Ti7C3N4 [R-3m, no. 166] was studied in PBEsol, where its E_f equals -1.53 eV/atom.

V2SeS3N6Cl4 [P1] was studied in PET-OMat-S+D3(BJ) (machine-learned potential), where its K0 equals 13 GPa.

Within r2SCAN, the neutral In vacancy in Cu7In [Fm-3m, no. 225] (32-atom cell, In-rich growth conditions) (remark: doubtful) is found to have an E_form of 1.05 eV.

the Zr2IrP (001) surface [P21/m, no. 11] (film thickness 7.1 Å) was studied in BEEF-vdW, where its density of electronic states g(E) within roughly 0.2 eV on either side of the Fermi level equals 0.512 states/eV per atom.

VSn2 [P6222, no. 180] was studied in HSE06, where its computed bandgap energy equals 0.00 eV.

Se substituting for As (site 1 of 4) in GaAl4NAs4 [Cm] (1 in 20) was studied in LDA, where its computed widest band gap in the vicinity of the Fermi level equals 0.527 eV and its computed HOMO-LUMO gap equals 0.000 eV.

The (001) surface of InNiO3 [Pnma] (7.6 Å film) was studied in PBEsol (remark: doubtful), where its electron work function equals 5.92 eV.

The (100) surface of Zr2TiO6 [P42/mnm] (7.1 Å film) was studied in LDA, where its electron affinity χ equals 5.15 eV.

Within HSE06, ordered Sc0.5Al0.5N [P-4m2, no. 115] is found to have a V/N of 12.3 Å³/atom.

AgPd11Cu4B2 [Pm, no. 6] (distant dopant pair) was studied in HSE06 (remark: doubtful: the cells may differ in a second way, such as a distortion that only some of them made, so their differences needn't come from the stated change), where its density of electronic states g(E) within roughly 0.4 eV on either side of the Fermi level equals 0.263 states/eV per atom.

the YAlSi (10-10) surface [P-62m, no. 189] (film thickness 12.1 Å) was studied in HSE06 (remark: doubtful: it includes the strain energy of another functional's geometry), where its γ_surf equals 1.25 J m⁻².

La6RhSn2 [P-62m, no. 189] was studied in PET-OMat-S (machine-learned potential) (remark: doubtful: it relaxed to a cell whose proportions differ from the given one's by over 8%), where its K0 equals 44 GPa.